According to transition-state theory on rev-vdW-DF2//r²SCAN+rVV10, the reaction Ru(EtCp)2 → Ru(EtCp)* + EtCp* (Ru(EtCp)2 = bis(ethylcyclopentadienyl)ruthenium) at a full inhibitor layer of butylsilane (bound by SiH3(nBu) → SiC4H11* + ½ H2; 6.1 per nm²), less one molecule per cell, on bare Cu(111) surface (1.48 nm² periodic slab, gas held at 10 Pa) (remark: not checked against measurements; a surface atom is drawn up, over an unknown barrier; from a constrained structure, not a true saddle; its electronic state is in doubt; with estimated vibrations) has a log10(k/s⁻¹) from the adsorbed state at 250 °C of -34.5.

According to transition-state theory on optB88-vdW//r²SCAN+rVV10, the reaction Mo(cht)(CO)3 → Mo(cht)(CO)2* + CO* (Mo(cht)(CO)3 = tricarbonyl(cycloheptatriene)molybdenum) at a full inhibitor layer of ethanol (bound by EtOH → C2H5O* + ½ H2; 6.7 per nm²), less one molecule per cell, on bare W(110) surface (1.48 nm² periodic slab, gas held at 10 Pa) (remark: not checked against measurements; a higher saddle may lie on the way; a spectator ligand has slipped on or left its metal; from a constrained structure, not a true saddle; the reference layer relaxed to a lower form; with estimated vibrations) has a log10(k/s⁻¹) from the adsorbed state at 250 °C of -12.0.

According to transition-state theory on HSE06-D3(BJ)//r²SCAN+rVV10, the reaction O-[C3H9Si]* + Ir(MeCp)(chd) → O-Ir(chd)* + [C3H9Si]MeCp (Ir(MeCp)(chd) = (1,3-cyclohexadiene)(methylcyclopentadienyl)iridium) at a full inhibitor layer of (dimethylamino)trimethylsilane (bound by SiMe3(NMe2) + H* → SiC3H9* + C2H7N; 0.7 per nm²) on methylated amorphous SiO<sub>2</sub> with 2.8 × 10¹⁴ Si-CH<sub>3</sub>/cm² and 1.4 × 10¹⁴ OH/cm² (SiOCH model) (1.45 nm² periodic slab, gas held at 10 Pa) (remark: not checked against measurements; a higher saddle may lie on the way; one patch of a glass that a learned potential made; the slab may have a lower form; with estimated vibrations) has a log10 of the net turnover frequency in s⁻¹ at 150 °C, neglecting competing reactions of -35.7, a log10 of the net turnover frequency in s⁻¹ at 250 °C, neglecting competing reactions of -29.1 and a log10 of the net turnover frequency in s⁻¹ at 350 °C, neglecting competing reactions of -24.6.

According to optB88-vdW//r²SCAN+rVV10, the reaction Ni(dmap)2 → Ni(dmap)* + dmap* (Ni(dmap)2 = bis(1-dimethylamino-2-propoxo)nickel) on bare Ru(0001) surface (1.57 nm² of surface per supercell) (remark: not checked against measurements) has a reaction energy before product desorption, relative to the separated reactants, with the surface annealed of -3.61 eV.

At the transition-state theory on r²SCAN+rVV10 level, the reaction Ru(tmm)(CO)3 → Ru(tmm)(CO)2* + CO (Ru(tmm)(CO)3 = tricarbonyl(trimethylenemethane)ruthenium) at a full inhibitor layer of (dimethylamino)trimethylsilane (bound by SiMe3(NMe2) + H* → SiC3H9* + C2H7N; 2.7 per nm²) on a-MoO<sub>3</sub> surface (4.1 OH nm⁻²) representing the native oxide of molybdenum (1.46 nm² periodic slab, gas held at 10 Pa) (remark: not checked against measurements; one patch of a glass that a learned potential made; with estimated vibrations) shows a log10 of the net turnover frequency in s⁻¹ at 350 °C, neglecting competing reactions of -12.5.

At the transition-state theory on optB88-vdW//r²SCAN+rVV10 level, the reaction [C4H9S]* + LaCp3 → C5H5* + [C4H9S]La(C5H5)2 (LaCp3 = tris(cyclopentadienyl)lanthanum) at a full inhibitor layer of butanethiol (bound by BuSH → C4H9S* + ½ H2; 5.6 per nm²), less one molecule per cell, on clean (100) surface of TiN (1.78 nm² periodic slab, gas held at 10 Pa) (remark: not checked against measurements; from a constrained structure, not a true saddle; in the adsorbed product the ligand only bridges to the surface; other bonds change too; the reference layer relaxed to a lower form; the separated products may be too high; the top may be a constrained point on the way into the layer; with estimated vibrations) shows a log10 of the net turnover frequency in s⁻¹ at 150 °C, neglecting competing reactions of -11.4, a log10 of the net turnover frequency in s⁻¹ at 250 °C, neglecting competing reactions of -9.3 and a log10 of the net turnover frequency in s⁻¹ at 350 °C, neglecting competing reactions of -7.9.

According to transition-state theory on rev-vdW-DF2//r²SCAN+rVV10, bis(ethylbenzene)molybdenum adsorbed on beta-Si<sub>3</sub>N<sub>4</sub> (0001) with 6.0 OH and 6.0 NH groups per nm² (1.50 nm² periodic slab, gas held at 10 Pa) (remark: not checked against measurements; the slab has a lower form) has a log10 θ<sub>mol</sub>,eq (fractional, non-reactive) at 250 °C of -7.6.

At the rev-vdW-DF2//r²SCAN+rVV10 level, the reaction Hf(MeCp)2Me2 → HfC12H13* + H* + CH3* + CH3* (in which further bonds part too; Hf(MeCp)2Me2 = dimethylbis(methylcyclopentadienyl)hafnium) on bare Mo(110) surface (1.12 nm² of surface per supercell) (remark: not checked against measurements; other bonds change too) shows an E(adsorbed products) − E(separated reactants) of -3.68 eV.

According to transition-state theory on r²SCAN+rVV10, the reaction Ru(C6H6)(chd) → C12H13Ru* + H* (by C-H scission, on the surface's metal atoms; Ru(C6H6)(chd) = (benzene)(1,3-cyclohexadiene)ruthenium) on bare cubic TaN(100), distorted (1.54 nm² cell, gas at 10 Pa) (remark: this method missed its lab check on sticking probabilities; a higher saddle may lie on the way; a lower path may exist; a structure isn't fully relaxed; crowded by its periodic images; the adsorbed molecule has a nearly broken bond; the ideal slab's distortion is peculiar to this cell) has an Arrhenius activation energy E<sub>a</sub> with the adsorbed state as initial state, T = 250 °C of 1.79 eV, a log10(A / s⁻¹) for the reaction from the adsorbed state at 250 °C of 15.1 and a log10(k/s⁻¹) from the adsorbed state at 250 °C of -2.1.

At the transition-state theory on r²SCAN+rVV10 level, the reaction O-H* + MoCp2H2 → O-MoH2(C5H5)* + CpH (MoCp2H2 = bis(cyclopentadienyl)dihydridomolybdenum) on amorphous HfO<sub>2</sub> with 6.7×10¹⁴ OH/cm² (1.19 nm² periodic slab, gas held at 10 Pa) (remark: this method missed its lab check on sticking probabilities; one patch of a glass that a learned potential made) shows a log10(A / s⁻¹) for the reaction from the adsorbed state at 250 °C of 12.2 and a log10(k/s⁻¹) from the adsorbed state at 250 °C of -7.7.

According to optB88-vdW//r²SCAN+rVV10, the reaction O-H* + InMe3 → O-InMe2* + CH4 (InMe3 = trimethylindium) at a full inhibitor layer of (dimethylamino)trimethylsilane (bound by SiMe3(NMe2) + H* → SiC3H9* + C2H7N; 2.7 per nm²), less one molecule per cell, on amorphous Al<sub>2</sub>O<sub>3</sub> with 7.2×10¹⁴ OH/cm² (1.11 nm² of surface per supercell) (remark: not checked against measurements; one patch of a glass that a learned potential made; the slab has a lower form) has a transition-state level, with the zero of energy at the separated reactants of -0.52 eV, an energy barrier with respect to the adsorbed state of 0.84 eV, an inhibitor-induced shift in transition-state energy (inhibited minus uninhibited surface, each at its best site) of 0.35 eV, an E(adsorbed products) − E(separated reactants) of -2.50 eV and a reaction energy from the separated reactants to the separated products of -2.11 eV.

According to optB88-vdW//r²SCAN+rVV10, tricarbonyl(trimethylenemethane)ruthenium adsorbed on a full inhibitor layer of (dimethylamino)trimethylsilane (bound by SiMe3(NMe2) + H* → SiC3H9* + C2H7N; 3.4 per nm²), less one molecule per cell, on Si(100)-(2×1), with one OH and one H on each dimer, and every OH on the same side of the row (1.18 nm² cell) (remark: not checked against measurements) has an adsorption energy for molecular (undissociated) adsorption, negative if favorable of -0.97 eV.

At the transition-state theory on r²SCAN+rVV10 level, the reaction C2H3O2* + H2 → AcOH + H* at a full inhibitor layer of acetic acid (bound by AcOH → C2H3O2* + ½ H2; 6.8 per nm²) on bare Co(0001) surface (1.47 nm² periodic slab, gas held at 10 Pa) (remark: this method missed its lab check on layers' densities and losses) shows a common logarithm of the rate coefficient for the reverse process (per second) at 250 °C of 9.9 and a log10 of the reactive sticking probability at 250 °C of -4.6.